Simulation summary

With DFT (r2SCAN), we obtain for In1 Ni1 Ru1 Sc1 (space group No. 47) a quadrupole coupling size (Ni) of 4.26 MHz, a highest NQR line (Ni) of 2.31 MHz, a field gradient Vzz (Ru) of 6.95 ×10²¹ V/m², a field gradient's asymmetry (Ru) of 0.99, a quadrupole coupling size (Ru) of 77.3 MHz and a highest NQR line (Ru) of 20.5 MHz.

Calculations on Ca1 Se4 Sn2 (space group No. 63) with r2SCAN+rVV10 yield a permittivity at 633 nm (ε1) of 11 and a permittivity at 633 nm (ε2) of 4.7.

With DFT (r2SCAN), we obtain for Ag2 C7 Cs3 N7 S7 Sr1 (space group No. 121) an electron mass (in the ab plane) of 1.5 m_e and an electron mass (along c) of 15 m_e.

Calculations on Al2 Mo1 Ti1 (space group No. 123) with DFT (r2SCAN) yield a permittivity at 633 nm (ε1) of -3.0 and a permittivity at 633 nm (ε2) of 24.

With r2SCAN+rVV10, we obtain for C26H42N4 (space group P-1) a mean Bader basin volume (C) of 8.5 Å³, a mean Bader basin volume (H) of 6.7 Å³ and a mean Bader basin volume (N) of 9.6 Å³.

With hybrid DFT (HSE06), we obtain for ordered Ge₀.₁₈₇₅Si₀.₈₁₂₅ (space group No. 1) a computed least direct gap of 1.42 eV and a computed band gap with spin-orbit coupling of 1.07 eV.

Calculations on F5 Fe1 Pu1 (space group No. 15) with r2SCAN+U yield a formation energy of -3.4 eV/atom.

Calculations on Ge2 Pd1 Rh1 Sr1 (space group No. 129) with DFT (r2SCAN) yield an electrons per atom (filled shells, Ge 4p) of 2.9 and a band centre from the Fermi level (filled shells, Ge 4p) of -3.23 eV.

With DFT (r2SCAN), we obtain for Au3 Cu3 Pd1 (space group No. 148) a colour CIELAB (L*) of 81, a colour CIELAB (a*) of 1, a colour CIELAB (b*) of 6 and a colour CIELAB (C*) of 6.

Calculations on K3 Rb3 S4 Te2 (space group No. 189) with r2SCAN+rVV10 yield a nearest neighbours (S–S) of 2.14 Å, a nearest neighbours (Te–Te) of 2.78 Å, a nearest neighbours (K–S) of 3.14 Å and a nearest neighbours (Rb–S) of 3.46 Å.

Calculations on Ba2 In1 Pt2 Sn3 (space group No. 8) with DFT (r2SCAN) yield a mean interband ε2 from 800 to 2500 nm of 24.

Calculations on Ga1 Rh2 Zn6 (space group No. 12) with DFT (r2SCAN) yield a formation energy of -0.3 eV/atom.

Calculations on Au2 Sb1 Se1 (space group No. 8) with DFT (r2SCAN) yield an absorption of a small sphere in water (400 to 700 nm) of 13 μm²/μm³ and an absorption of a small sphere in water (700 to 1350 nm) of 6.2 μm²/μm³.

Calculations on Ag2 Bi1 Se4 Y1 (space group No. 10) with DFT (r2SCAN) yield a volume of 25 Å³/atom.

With r2SCAN+rVV10, we obtain for Y3ScSb4 (space group P2/c) a field gradient Vzz (Sc) of -0.02 ×10²¹ V/m².

With DFT (r2SCAN), we obtain for Ga3 Mg1 Sn4 Sr2 (space group No. 115) a formation energy of -0.3 eV/atom.

With r2SCAN+rVV10, we obtain for Al3 I1 Te3 (space group No. 62) an elastic constant (C11) of 27.6 GPa, an elastic constant (C12) of 9.2 GPa, an elastic constant (C13) of 10.6 GPa, an elastic constant (C22) of 65.0 GPa, an elastic constant (C23) of 6.6 GPa and an elastic constant (C33) of 22.1 GPa.

Calculations on NaCuZn2Cl6 (space group C2/c) with r2SCAN+rVV10 shifted to the HSE06 gap yield a refractive index at long wavelengths of 1.74, an electronic permittivity of 3.02, a refractive index at 589 nm of 1.77, a birefringence at long wavelengths of 0.025, a birefringence at 589 nm of 0.026 and a Abbe number of 37.

Calculations on Eu2 H6 Mg1 (space group No. 164) with r2SCAN+SOC yield a spin magnetisation of 1.60 T.

Calculations on C₈H₂₄Cl₂S₂Sb₂Sn (space group No. 14) with r2SCAN+rVV10 yield a quadrupole coupling size (Cl) of 18.3 MHz and a highest NQR line (Cl) of 9.23 MHz.

Calculations on Co1 Si3 Y1 (space group No. 107) with DFT (r2SCAN) (remark: metallic, and in good metals electrons carry most of the heat) yield a bulk over shear modulus of 1.69, a longitudinal sound speed of 6.87 km/s, a transverse sound speed of 3.95 km/s, a mean sound speed of 4.39 km/s, a Debye temperature of 524 K and a minimum lattice thermal conductivity of 1.3 W/(m K).

With DFT (r2SCAN), we obtain for Al6 Hf1 Mn6 (space group No. 44) an elastic constant (C44) of 84.5 GPa, an elastic constant (C55) of 75.4 GPa and an elastic constant (C66) of 73.0 GPa.

With r2SCAN+rVV10, we obtain for In1 Sc2 Te6 Tl3 (space group No. 12) a formation energy of -0.8 eV/atom.

Calculations on Al2 Mg1 Pd5 (space group No. 55) with DFT (r2SCAN) yield an absorption of a small sphere in water (400 to 700 nm) of 21 μm²/μm³ and an absorption of a small sphere in water (700 to 1350 nm) of 3.6 μm²/μm³.